Relaxed structures from a DFT study of Mg on Si's site at the Si core of the basal 90° Shockley partial in SiC (P63mc)

They can include metastable forms and reference structures, such as a clean host or a free molecule. Learned potentials proposed many of the starting structures, and made any amorphous part.

The defect in the dipole's cell (C448MgSi447), relaxed in r2SCAN:
896
Lattice="19.5527 -20.1928 -1.5565 17.7566 20.1928 1.5522 0 0 12.3107" pbc="T T T"
Si 8.975 -2.384 -0.185
C 8.89 -5.5 -0.063
C 17.572 -17.967 -0.005
Si 19.361 -17.344 -0.003
C 19.449 -15.45 -0.006
Si 15.932 -14.798 -0.006
Si 21.237 -14.826 -0.008
C 15.966 -12.905 -0.008
C 21.28 -12.922 -0.012
Si 14.204 -12.273 -0.009
Si 19.508 -12.29 -0.01
Si 24.85 -12.313 -0.02
C 14.203 -10.398 -0.011
C 19.519 -10.396 -0.011
C 24.864 -10.4 -0.015
Si 12.429 -9.786 -0.014
Si 17.741 -9.767 -0.011
Si 23.083 -9.758 -0.013
Si 28.433 -9.766 -0.016
C 12.412 -7.912 -0.019
C 17.722 -7.872 -0.011
C 23.078 -7.844 -0.012
C 28.443 -7.837 -0.01
Si 8.883 -7.348 -0.036
Si 14.172 -7.281 -0.013
Si 19.491 -7.242 -0.011
Si 24.862 -7.2 -0.012
Si 30.238 -7.214 -0.014
C 14.132 -5.404 -0.01
C 19.44 -5.35 -0.011
C 24.837 -5.282 -0.01
C 30.268 -5.303 -0.012
Si 10.645 -4.884 -0.02
Si 5.407 -4.809 -0.02
Si 15.877 -4.748 -0.009
Si 21.205 -4.708 -0.014
Si 32.096 -4.71 -0.006
Si 26.631 -4.616 0.021
C 10.654 -3.054 -0.01
C 5.49 -2.924 -0.017
C 15.777 -2.856 -0.003
C 21.094 -2.811 -0.02
C 32.192 -2.826 -0.004
Si 13.991 -2.254 0.001
Si 3.788 -2.237 0.014
Si 19.272 -2.199 -0.012
Si 24.67 -2.125 -0.005
Si 30.424 -2.124 0.031
C 13.788 -0.366 0.025
C 19.066 -0.313 -0.011
C 36.003 -0.307 0.003
C 26.591 -2.661 0.065
C 4.053 -0.345 0.075
Si 5.929 0.244 0.125
Si 11.993 0.229 0.07
C 30.769 -0.332 0.155
Si 27.226 0.575 0.377
Si 9.406 0.205 1.202
C 8.072 -3.025 1.362
Si 25.111 0.54 1.389
C 8.967 2.095 1.413
C 20.227 -17.981 1.54
Si 22.034 -17.363 1.541
C 22.115 -15.467 1.532
C 16.801 -15.433 1.533
Si 23.915 -14.853 1.523
Si 18.578 -14.81 1.532
C 13.322 -12.877 1.531
C 18.62 -12.913 1.529
C 23.95 -12.94 1.522
Si 16.853 -12.282 1.529
Si 22.175 -12.297 1.526
C 11.548 -10.401 1.527
C 16.859 -10.397 1.528
C 22.19 -10.395 1.526
C 27.538 -10.412 1.522
Si 9.772 -9.8 1.522
Si 15.084 -9.775 1.528
Si 20.407 -9.764 1.528
Si 25.759 -9.758 1.524
C 9.765 -7.936 1.51
C 15.064 -7.891 1.525
C 20.393 -7.862 1.528
C 25.762 -7.835 1.527
Si 11.53 -7.321 1.525
Si 16.825 -7.256 1.528
Si 22.169 -7.227 1.527
Si 27.549 -7.193 1.531
C 6.256 -5.452 1.516
C 11.51 -5.46 1.528
C 16.776 -5.37 1.529
C 22.124 -5.329 1.526
C 27.557 -5.272 1.541
Si 8.029 -4.873 1.457
Si 13.244 -4.785 1.528
Si 18.53 -4.727 1.528
Si 23.899 -4.677 1.526
Si 29.389 -4.667 1.541
C 2.888 -2.87 1.545
C 13.17 -2.895 1.54
C 18.418 -2.832 1.528
C 23.791 -2.778 1.519
Si 6.372 -2.356 1.528
Si 11.398 -2.31 1.525
Si 16.614 -2.217 1.537
Si 21.951 -2.177 1.52
Si 33.127 -2.177 1.538
C 21.718 -0.292 1.509
C 33.394 -0.288 1.54
Si 19.907 0.329 1.527
Si 35.17 0.331 1.546
C 14.385 2.177 1.547
C 19.73 2.22 1.533
C 24.916 2.387 1.541
Si 5.177 2.796 1.546
Si 10.752 2.756 1.514
Si 16.155 2.821 1.541
Si 21.471 2.867 1.531
C 5.244 4.696 1.537
C 10.687 4.658 1.53
C 16.068 4.711 1.539
C 21.397 4.751 1.537
Si 7.052 5.306 1.509
Si 12.468 5.313 1.538
Si 17.837 5.355 1.538
Si 23.145 5.411 1.544
C 7.075 7.227 1.526
C 12.443 7.223 1.54
C 17.798 7.249 1.54
C 23.117 7.288 1.542
C 28.42 7.34 1.549
Si 10.653 7.85 1.537
Si 16.012 7.868 1.541
Si 21.34 7.891 1.54
Si 26.649 7.928 1.547
C 10.657 9.767 1.542
C 16.007 9.761 1.543
C 21.328 9.768 1.541
C 26.641 9.786 1.537
Si 14.229 10.397 1.544
Si 19.556 10.398 1.542
Si 24.865 10.391 1.538
C 14.252 12.301 1.549
C 19.571 12.287 1.545
C 24.865 12.257 1.535
Si 16.04 12.927 1.548
Si 21.346 12.902 1.542
C 21.389 14.782 1.544
C 29.456 -2.781 1.557
Si 27.682 -2.092 1.603
C 11.158 -0.42 1.591
C 1.341 -0.317 1.557
C 16.399 -0.331 1.553
Si 3.147 0.302 1.572
Si 14.574 0.284 1.58
Si 29.972 0.375 1.581
C 3.348 2.194 1.555
C 30.077 2.289 1.572
Si 31.851 2.888 1.552
Si 26.662 3.014 1.6
C 31.915 4.78 1.55
C 26.66 4.864 1.572
Si 28.423 5.479 1.556
C 16.096 14.819 1.553
Si 17.89 15.449 1.553
C 18.004 17.345 1.56
Si 16.253 17.992 1.56
C 28.175 -0.237 1.742
C 6.744 -0.521 1.761
C 8.277 -0.525 2.472
Si 8.808 -2.355 2.906
Si 8.882 -7.335 3.045
C 8.879 -5.475 3.02
Si 10.619 -4.828 3.049
Si 24.693 -2.122 3.032
C 24.418 -0.236 2.976
Si 22.563 0.363 3.033
Si 7.939 2.718 2.972
C 7.952 4.64 3.026
C 17.569 -17.966 3.077
Si 19.359 -17.343 3.077
C 19.447 -15.449 3.072
Si 15.944 -14.783 3.072
Si 21.235 -14.825 3.069
C 15.973 -12.896 3.07
C 21.278 -12.921 3.066
Si 14.206 -12.275 3.07
Si 19.507 -12.29 3.068
Si 24.852 -12.315 3.058
C 14.206 -10.401 3.068
C 19.518 -10.396 3.067
C 24.865 -10.402 3.063
Si 12.432 -9.789 3.065
Si 17.74 -9.768 3.068
Si 23.083 -9.759 3.065
Si 28.432 -9.765 3.063
C 12.419 -7.921 3.059
C 17.721 -7.873 3.067
C 23.077 -7.846 3.066
C 28.442 -7.835 3.071
Si 14.175 -7.281 3.063
Si 19.49 -7.243 3.067
Si 24.859 -7.203 3.065
Si 30.237 -7.213 3.078
C 14.136 -5.404 3.063
C 19.439 -5.351 3.067
C 24.834 -5.29 3.063
C 30.265 -5.3 3.09
Si 5.408 -4.815 3.066
Si 15.877 -4.746 3.068
Si 21.203 -4.709 3.064
Si 32.091 -4.701 3.079
Si 26.626 -4.626 3.068
C 5.496 -2.938 3.075
C 10.576 -2.934 3.055
C 15.775 -2.852 3.074
C 21.09 -2.814 3.06
C 32.185 -2.807 3.088
C 26.576 -2.691 3.065
Si 3.783 -2.247 3.084
Si 13.983 -2.247 3.083
Si 19.271 -2.2 3.066
Si 30.418 -2.109 3.089
C 13.704 -0.366 3.137
C 3.97 -0.349 3.115
C 19.06 -0.315 3.062
C 36.012 -0.304 3.095
C 30.823 -0.247 3.091
Si 5.763 0.241 3.149
Si 0.505 0.319 3.105
Si 17.255 0.311 3.079
Si 32.57 0.354 3.078
C 6.065 2.131 3.07
C 11.663 2.119 3.085
C 17.074 2.203 3.077
C 22.355 2.248 3.071
C 32.706 2.253 3.09
C 27.522 2.388 3.138
Si 13.454 2.781 3.087
Si 18.827 2.844 3.071
Si 24.069 2.935 3.089
Si 34.479 2.867 3.085
Si 29.279 3.008 3.093
C 13.377 4.679 3.079
C 18.741 4.73 3.075
C 24.027 4.806 3.092
C 29.293 4.862 3.087
Si 9.756 5.276 3.064
Si 15.157 5.333 3.079
Si 20.499 5.376 3.075
Si 31.067 5.44 3.086
Si 25.777 5.46 3.1
C 9.756 7.205 3.074
C 15.122 7.236 3.08
C 20.462 7.264 3.078
C 25.765 7.323 3.088
Si 7.976 7.859 3.069
Si 13.332 7.857 3.081
Si 18.682 7.879 3.079
Si 23.991 7.913 3.082
Si 29.309 7.929 3.085
C 13.332 9.761 3.084
C 18.671 9.765 3.081
C 23.981 9.777 3.078
Si 11.553 10.413 3.082
Si 16.897 10.398 3.083
Si 22.209 10.396 3.079
C 11.57 12.334 3.088
C 16.919 12.295 3.086
C 22.216 12.274 3.08
Si 13.369 12.943 3.089
Si 18.698 12.919 3.085
Si 23.989 12.873 3.073
C 13.417 14.837 3.095
C 18.753 14.807 3.09
Si 20.538 15.429 3.087
Si 15.225 15.463 3.094
C 15.337 17.358 3.1
Si 18.909 17.979 3.1
Si 11.823 0.22 3.186
Si 27.881 0.577 3.433
Si 8.338 0.214 4.294
C 8.058 -3.004 4.496
Si 29.968 0.552 4.499
C 8.794 2.081 4.503
C 20.221 -17.979 4.617
Si 22.029 -17.361 4.617
C 22.113 -15.465 4.607
C 16.796 -15.436 4.612
Si 23.913 -14.852 4.599
Si 18.576 -14.812 4.612
C 13.318 -12.885 4.609
C 18.618 -12.914 4.608
C 23.95 -12.94 4.598
Si 16.852 -12.283 4.61
Si 22.174 -12.298 4.604
C 11.549 -10.403 4.603
C 16.858 -10.397 4.608
C 22.189 -10.396 4.604
C 27.537 -10.413 4.599
Si 9.773 -9.801 4.597
Si 15.083 -9.774 4.606
Si 20.407 -9.763 4.606
Si 25.759 -9.758 4.602
C 9.766 -7.939 4.583
C 15.063 -7.889 4.604
C 20.394 -7.86 4.605
C 25.76 -7.833 4.605
Si 11.529 -7.319 4.589
Si 16.825 -7.256 4.606
Si 22.17 -7.225 4.604
Si 27.545 -7.185 4.61
C 6.257 -5.458 4.598
C 11.509 -5.455 4.581
C 16.775 -5.37 4.607
C 22.128 -5.325 4.603
C 27.535 -5.251 4.62
Si 8.021 -4.865 4.556
Si 13.25 -4.796 4.602
Si 18.53 -4.726 4.606
Si 23.906 -4.671 4.6
Si 29.342 -4.611 4.612
C 2.891 -2.865 4.625
C 13.185 -2.916 4.611
C 18.419 -2.832 4.607
C 23.815 -2.764 4.588
C 29.334 -2.636 4.614
Si 11.417 -2.363 4.625
Si 6.376 -2.297 4.611
Si 16.617 -2.217 4.613
Si 21.957 -2.173 4.593
Si 33.128 -2.175 4.621
C 16.414 -0.331 4.619
C 21.705 -0.291 4.568
C 33.365 -0.285 4.633
Si 14.6 0.287 4.637
Si 19.9 0.329 4.593
Si 35.159 0.334 4.634
Si 25.113 0.393 4.574
C 3.362 2.188 4.64
C 14.401 2.179 4.62
C 19.721 2.22 4.609
C 24.953 2.291 4.619
C 30.132 2.403 4.628
Si 10.682 2.683 4.598
Si 5.197 2.781 4.631
Si 16.164 2.824 4.617
Si 21.46 2.868 4.606
Si 31.887 2.937 4.626
C 10.654 4.617 4.609
C 5.252 4.686 4.617
C 16.073 4.712 4.616
C 21.391 4.753 4.613
C 26.655 4.848 4.64
C 31.935 4.811 4.624
Si 7.06 5.292 4.588
Si 12.451 5.293 4.615
Si 17.84 5.356 4.615
Si 23.135 5.425 4.617
Si 28.423 5.459 4.63
C 7.077 7.219 4.604
C 12.435 7.212 4.617
C 17.8 7.25 4.618
C 23.111 7.297 4.619
C 28.421 7.326 4.624
Si 10.651 7.851 4.614
Si 16.013 7.868 4.618
Si 21.336 7.895 4.618
Si 26.649 7.926 4.623
C 10.657 9.767 4.619
C 16.007 9.762 4.621
C 21.325 9.77 4.618
C 26.642 9.784 4.614
Si 14.23 10.4 4.622
Si 19.555 10.398 4.62
Si 24.867 10.392 4.615
C 14.253 12.304 4.627
C 19.57 12.287 4.623
C 24.866 12.261 4.611
Si 16.041 12.928 4.627
Si 21.345 12.901 4.621
C 16.098 14.82 4.631
C 21.388 14.781 4.623
Si 17.892 15.45 4.631
C 18.007 17.347 4.64
Si 16.256 17.993 4.64
Si 27.387 -2.073 4.658
C 6.593 -0.401 4.691
C 1.359 -0.317 4.654
Si 3.176 0.298 4.674
Si 26.661 2.992 4.652
C 11.027 -0.533 4.835
C 26.877 -0.236 4.763
C 9.485 -0.553 5.512
Si 8.975 -2.384 5.97
Si 21.235 -14.827 6.148
C 15.964 -12.906 6.147
C 21.279 -12.923 6.144
Si 14.201 -12.276 6.148
Si 19.507 -12.291 6.146
Si 24.849 -12.313 6.136
C 14.203 -10.401 6.144
C 19.519 -10.397 6.145
C 24.863 -10.401 6.14
Si 12.429 -9.786 6.142
Si 17.741 -9.767 6.145
Si 23.082 -9.759 6.143
Si 28.432 -9.766 6.138
C 12.412 -7.912 6.136
C 17.722 -7.872 6.144
C 23.075 -7.847 6.143
C 28.442 -7.837 6.144
Si 8.883 -7.348 6.12
Si 14.172 -7.281 6.143
Si 19.491 -7.242 6.144
Si 24.857 -7.204 6.144
Si 30.236 -7.213 6.139
C 8.89 -5.5 6.092
C 14.132 -5.404 6.145
C 19.44 -5.35 6.144
C 24.829 -5.289 6.146
C 30.261 -5.298 6.136
Si 10.645 -4.884 6.136
Si 5.408 -4.809 6.135
Si 15.877 -4.748 6.146
Si 21.205 -4.707 6.142
Si 32.081 -4.692 6.149
C 10.654 -3.054 6.146
C 5.491 -2.924 6.139
C 21.095 -2.809 6.138
C 32.158 -2.786 6.148
Si 19.272 -2.198 6.145
Si 30.372 -2.105 6.135
C 19.067 -0.312 6.147
C 24.242 -0.26 6.089
C 30.626 -0.212 6.082
Si 22.494 0.355 6.119
Si 32.486 0.367 6.143
C 11.69 2.12 6.141
C 22.342 2.249 6.141
Si 7.95 2.722 6.091
Si 24.054 2.948 6.134
C 7.955 4.643 6.126
C 24.022 4.814 6.148
Si 9.757 5.28 6.144
Si 7.975 7.859 6.146
C 17.561 -17.968 6.156
Si 19.355 -17.346 6.156
C 19.446 -15.452 6.151
Si 15.929 -14.799 6.151
Si 26.619 -4.631 6.176
C 15.778 -2.856 6.152
C 26.56 -2.694 6.227
Si 13.992 -2.253 6.156
Si 3.789 -2.237 6.17
Si 24.649 -2.12 6.156
C 13.789 -0.366 6.18
C 4.054 -0.345 6.233
C 36.002 -0.304 6.171
Si 11.993 0.229 6.225
Si 0.491 0.321 6.18
Si 17.248 0.311 6.162
C 6.096 2.14 6.186
C 17.071 2.203 6.159
C 32.688 2.255 6.166
C 27.505 2.372 6.2
Si 13.466 2.793 6.151
Si 18.826 2.841 6.153
Si 34.471 2.864 6.169
Si 29.268 2.962 6.174
C 13.382 4.686 6.154
C 18.742 4.728 6.155
C 29.284 4.832 6.168
Si 15.16 5.337 6.154
Si 20.499 5.376 6.154
Si 31.059 5.428 6.164
Si 25.773 5.463 6.166
C 9.757 7.207 6.152
C 15.124 7.237 6.156
C 20.462 7.263 6.157
C 25.764 7.324 6.162
Si 13.333 7.856 6.155
Si 18.682 7.879 6.158
Si 23.99 7.913 6.158
Si 29.308 7.928 6.159
C 13.333 9.759 6.159
C 18.671 9.765 6.159
C 23.981 9.777 6.155
Si 11.555 10.409 6.159
Si 16.897 10.398 6.161
Si 22.209 10.395 6.157
C 11.576 12.324 6.164
C 16.919 12.295 6.165
C 22.216 12.273 6.158
Si 13.37 12.945 6.167
Si 18.699 12.919 6.164
Si 23.99 12.87 6.153
C 13.418 14.843 6.173
C 18.754 14.808 6.168
Si 20.538 15.432 6.166
Si 15.226 15.464 6.171
C 15.335 17.361 6.178
Si 18.912 17.98 6.182
Si 5.93 0.244 6.281
Si 27.161 0.56 6.442
Si 9.406 0.205 7.357
C 8.072 -3.025 7.518
Si 25.072 0.562 7.536
Si 8.029 -4.873 7.612
C 8.967 2.095 7.568
C 20.221 -17.982 7.696
Si 22.03 -17.365 7.697
C 22.113 -15.468 7.688
C 16.792 -15.439 7.69
Si 23.914 -14.854 7.679
Si 18.571 -14.815 7.688
C 13.318 -12.885 7.686
C 18.617 -12.916 7.685
C 23.95 -12.941 7.677
Si 16.851 -12.284 7.686
Si 22.174 -12.299 7.682
C 11.548 -10.405 7.681
C 16.858 -10.399 7.683
C 22.189 -10.396 7.682
C 27.538 -10.413 7.677
Si 9.772 -9.801 7.678
Si 15.083 -9.776 7.683
Si 20.407 -9.764 7.683
Si 25.759 -9.759 7.679
C 9.765 -7.937 7.666
C 15.064 -7.892 7.68
C 20.392 -7.862 7.683
C 25.761 -7.837 7.682
Si 11.53 -7.322 7.681
Si 16.825 -7.257 7.683
Si 22.168 -7.228 7.682
Si 27.549 -7.197 7.687
C 6.257 -5.453 7.672
C 11.51 -5.461 7.684
C 16.775 -5.37 7.685
C 22.123 -5.329 7.682
C 27.555 -5.277 7.696
Si 13.243 -4.785 7.683
Si 18.53 -4.726 7.683
Si 23.897 -4.678 7.684
Si 29.384 -4.669 7.688
C 2.888 -2.87 7.7
C 13.17 -2.895 7.694
C 18.418 -2.832 7.684
C 23.788 -2.777 7.686
C 29.442 -2.78 7.686
Si 6.372 -2.356 7.683
Si 11.398 -2.31 7.68
Si 16.614 -2.217 7.693
Si 21.947 -2.175 7.683
Si 33.105 -2.173 7.699
Si 27.661 -2.129 7.727
C 11.158 -0.421 7.746
C 1.341 -0.318 7.716
C 16.399 -0.331 7.709
C 21.71 -0.29 7.681
C 33.328 -0.281 7.69
Si 3.147 0.302 7.729
Si 14.574 0.285 7.735
Si 19.902 0.33 7.691
Si 35.137 0.333 7.701
Si 29.929 0.391 7.681
C 3.348 2.193 7.712
C 14.385 2.177 7.703
C 19.728 2.221 7.692
C 30.064 2.288 7.709
C 24.899 2.406 7.687
Si 5.176 2.795 7.702
Si 10.752 2.756 7.67
Si 16.156 2.821 7.697
Si 21.468 2.87 7.686
Si 31.843 2.889 7.71
Si 26.642 3.036 7.703
C 5.244 4.696 7.693
C 10.687 4.658 7.685
C 16.069 4.711 7.695
C 21.396 4.752 7.694
C 31.91 4.778 7.703
C 26.655 4.873 7.712
Si 7.052 5.305 7.664
Si 12.468 5.313 7.693
Si 17.838 5.355 7.694
Si 23.144 5.413 7.698
Si 28.423 5.474 7.699
C 7.074 7.227 7.682
C 12.443 7.223 7.695
C 17.798 7.25 7.696
C 23.117 7.289 7.698
C 28.421 7.335 7.696
Si 10.653 7.85 7.692
Si 16.012 7.868 7.697
Si 21.34 7.892 7.696
Si 26.649 7.927 7.699
C 10.657 9.767 7.697
C 16.007 9.762 7.699
C 21.327 9.768 7.696
C 26.641 9.785 7.692
Si 14.229 10.399 7.699
Si 19.556 10.398 7.698
Si 24.866 10.39 7.693
C 14.252 12.304 7.704
C 19.572 12.287 7.701
C 24.865 12.256 7.69
Si 16.04 12.928 7.704
Si 21.346 12.902 7.698
C 16.096 14.821 7.709
C 21.389 14.782 7.7
Si 17.89 15.45 7.708
C 18.003 17.346 7.717
Si 16.252 17.994 7.718
C 28.14 -0.26 7.776
C 6.745 -0.521 7.916
C 8.278 -0.525 8.628
Si 8.809 -2.355 9.061
C 30.733 -0.312 9.112
Si 7.939 2.718 9.128
C 17.557 -17.97 9.23
Si 19.35 -17.347 9.231
C 19.443 -15.452 9.227
Si 15.934 -14.79 9.229
Si 21.232 -14.826 9.225
C 15.971 -12.899 9.225
C 21.277 -12.922 9.221
Si 14.204 -12.279 9.226
Si 19.505 -12.292 9.223
Si 24.852 -12.315 9.214
C 14.205 -10.403 9.222
C 19.518 -10.397 9.223
C 24.865 -10.402 9.218
Si 12.431 -9.792 9.22
Si 17.74 -9.768 9.223
Si 23.083 -9.759 9.22
Si 28.432 -9.766 9.219
C 12.419 -7.923 9.214
C 17.721 -7.874 9.222
C 23.078 -7.846 9.221
C 28.442 -7.837 9.227
Si 8.882 -7.335 9.2
Si 14.174 -7.282 9.218
Si 19.49 -7.243 9.222
Si 24.861 -7.204 9.22
Si 30.237 -7.214 9.231
C 8.879 -5.476 9.175
C 14.135 -5.405 9.218
C 19.438 -5.352 9.223
C 24.837 -5.289 9.22
C 30.264 -5.301 9.24
Si 5.408 -4.815 9.221
Si 10.619 -4.829 9.204
Si 15.876 -4.746 9.224
Si 21.203 -4.71 9.221
Si 32.09 -4.706 9.235
Si 26.631 -4.63 9.227
C 5.496 -2.938 9.23
C 10.576 -2.934 9.211
C 15.774 -2.852 9.229
C 21.087 -2.815 9.219
C 32.18 -2.818 9.244
C 26.593 -2.685 9.227
Si 3.783 -2.247 9.239
Si 13.982 -2.247 9.238
Si 19.268 -2.2 9.224
Si 24.703 -2.127 9.194
Si 30.408 -2.12 9.221
C 19.056 -0.315 9.223
C 35.991 -0.305 9.244
C 24.455 -0.229 9.155
Si 17.253 0.311 9.237
Si 32.471 0.347 9.244
Si 22.564 0.369 9.2
C 6.065 2.131 9.225
C 11.663 2.119 9.241
C 17.074 2.204 9.234
C 32.671 2.245 9.249
C 22.36 2.252 9.229
Si 13.454 2.781 9.243
Si 18.827 2.844 9.229
Si 24.068 2.948 9.241
Si 34.453 2.859 9.247
C 7.952 4.64 9.181
C 13.377 4.679 9.234
C 18.742 4.73 9.232
C 24.03 4.811 9.249
C 29.275 4.849 9.227
Si 9.756 5.276 9.22
Si 15.157 5.333 9.235
Si 20.5 5.377 9.233
Si 31.057 5.427 9.245
C 9.756 7.204 9.23
C 15.122 7.236 9.235
C 20.463 7.264 9.234
C 25.768 7.321 9.243
Si 7.976 7.859 9.224
Si 13.332 7.857 9.236
Si 18.682 7.879 9.234
Si 23.992 7.912 9.238
Si 29.308 7.924 9.238
C 13.331 9.762 9.238
C 18.672 9.765 9.236
C 23.982 9.776 9.233
Si 11.553 10.414 9.236
Si 16.898 10.398 9.238
Si 22.209 10.395 9.235
C 11.569 12.336 9.241
C 16.919 12.295 9.241
C 22.216 12.274 9.236
Si 13.367 12.946 9.241
Si 18.699 12.919 9.241
Si 23.989 12.873 9.229
C 13.412 14.844 9.243
C 18.753 14.808 9.245
Si 20.538 15.429 9.242
Si 15.22 15.467 9.247
C 13.704 -0.366 9.292
C 3.971 -0.349 9.27
Si 5.763 0.24 9.304
Si 11.823 0.22 9.341
Si 0.493 0.319 9.257
Si 27.554 0.592 9.273
C 27.484 2.387 9.254
Si 29.287 2.983 9.261
Si 25.781 5.459 9.256
C 15.322 17.365 9.251
Si 18.908 17.979 9.256
Si 8.339 0.214 10.45
C 9.766 -7.939 10.739
Si 11.529 -7.319 10.744
C 11.509 -5.455 10.737
Si 8.021 -4.865 10.711
C 8.058 -3.004 10.651
C 23.821 -2.765 10.744
Si 21.959 -2.176 10.749
C 21.713 -0.293 10.726
Si 25.156 0.43 10.742
C 8.795 2.081 10.658
Si 7.059 5.292 10.744
C 20.222 -17.98 10.768
Si 22.029 -17.361 10.77
C 22.113 -15.466 10.761
C 16.794 -15.439 10.767
Si 23.913 -14.852 10.754
Si 18.573 -14.815 10.767
C 13.32 -12.884 10.767
C 18.618 -12.915 10.764
C 23.95 -12.94 10.753
Si 16.851 -12.284 10.764
Si 22.174 -12.298 10.759
C 11.548 -10.404 10.759
C 16.858 -10.398 10.763
C 22.189 -10.395 10.759
C 27.538 -10.414 10.754
Si 9.773 -9.802 10.753
Si 15.083 -9.774 10.76
Si 20.407 -9.763 10.761
Si 25.76 -9.758 10.757
C 15.063 -7.889 10.759
C 20.394 -7.86 10.761
C 25.762 -7.832 10.76
Si 16.825 -7.257 10.761
Si 22.172 -7.225 10.76
Si 27.547 -7.185 10.766
C 6.257 -5.459 10.753
C 16.774 -5.37 10.762
C 22.13 -5.325 10.759
C 27.542 -5.249 10.777
Si 13.25 -4.797 10.757
Si 18.529 -4.727 10.761
Si 23.909 -4.672 10.756
Si 29.356 -4.617 10.773
C 2.89 -2.865 10.779
C 13.184 -2.917 10.766
C 18.416 -2.834 10.763
C 29.37 -2.655 10.783
Si 11.417 -2.363 10.78
Si 6.376 -2.297 10.766
Si 16.615 -2.218 10.768
Si 33.121 -2.185 10.776
Si 27.468 -2.093 10.808
C 6.594 -0.402 10.846
C 1.355 -0.318 10.803
C 16.412 -0.331 10.775
C 33.333 -0.293 10.779
Si 3.174 0.297 10.827
Si 14.599 0.286 10.793
Si 19.902 0.329 10.751
Si 35.133 0.33 10.782
Mg 29.829 0.401 10.838
C 3.362 2.188 10.794
C 14.4 2.179 10.776
C 19.726 2.221 10.766
C 24.965 2.302 10.776
C 30.066 2.46 10.795
Si 10.682 2.683 10.753
Si 5.196 2.781 10.785
Si 16.163 2.824 10.772
Si 21.465 2.87 10.766
Si 31.825 2.911 10.789
Si 26.673 2.991 10.832
C 10.654 4.617 10.765
C 5.251 4.686 10.772
C 16.073 4.712 10.772
C 21.395 4.753 10.771
C 26.664 4.841 10.795
C 31.928 4.803 10.783
Si 12.451 5.293 10.77
Si 17.84 5.357 10.771
Si 23.139 5.424 10.777
Si 28.432 5.453 10.79
C 7.077 7.219 10.759
C 12.435 7.212 10.772
C 17.799 7.25 10.773
C 23.114 7.296 10.776
C 28.423 7.322 10.779
Si 10.651 7.851 10.769
Si 16.013 7.869 10.774
Si 21.338 7.895 10.774
Si 26.652 7.923 10.779
C 10.657 9.767 10.774
C 16.007 9.762 10.776
C 21.326 9.77 10.774
C 26.642 9.781 10.77
Si 14.23 10.4 10.776
Si 19.555 10.398 10.776
Si 24.868 10.391 10.771
C 14.252 12.304 10.778
C 19.57 12.287 10.779
C 24.867 12.26 10.767
Si 16.04 12.929 10.78
Si 21.345 12.901 10.776
C 16.095 14.822 10.783
C 21.388 14.781 10.779
Si 17.89 15.451 10.785
C 18.001 17.348 10.792
Si 16.247 17.993 10.793
C 27.154 -0.188 10.88
C 11.027 -0.534 10.99
C 9.485 -0.553 11.668
C 24.295 -0.26 12.23
Si 7.95 2.722 12.246
Si 0.49 0.32 12.328
Si 17.247 0.311 12.316
Si 32.491 0.339 12.33
Si 22.52 0.355 12.265
C 6.096 2.14 12.341
C 11.69 2.12 12.296
C 17.072 2.203 12.313
C 22.356 2.247 12.297
C 32.677 2.242 12.322
Si 13.466 2.793 12.306
Si 18.827 2.842 12.308
Si 24.069 2.945 12.307
Si 34.458 2.858 12.321
Si 29.274 2.971 12.335
C 7.955 4.643 12.281
C 13.382 4.686 12.309
C 18.742 4.728 12.31
C 24.029 4.809 12.307
C 29.281 4.849 12.346
Si 9.757 5.28 12.299
Si 15.16 5.337 12.309
Si 20.5 5.376 12.31
Si 31.057 5.428 12.322
Si 25.784 5.453 12.332
C 9.757 7.207 12.307
C 15.124 7.237 12.311
C 20.463 7.263 12.312
C 25.768 7.318 12.319
Si 7.976 7.859 12.301
Si 13.333 7.856 12.31
Si 18.682 7.879 12.313
Si 23.993 7.91 12.315
Si 29.309 7.925 12.318
C 13.334 9.76 12.313
C 18.671 9.765 12.314
C 23.982 9.775 12.311
Si 11.555 10.408 12.314
Si 16.897 10.398 12.315
Si 22.21 10.394 12.312
C 11.575 12.323 12.319
C 16.918 12.295 12.319
C 22.216 12.273 12.313
Si 13.371 12.938 12.32
Si 18.698 12.919 12.318
Si 23.99 12.87 12.308
C 13.421 14.83 12.324
C 18.753 14.809 12.322
Si 20.538 15.432 12.32
Si 15.224 15.462 12.325
C 15.334 17.359 12.331
Si 18.91 17.979 12.335
C 27.511 2.385 12.384
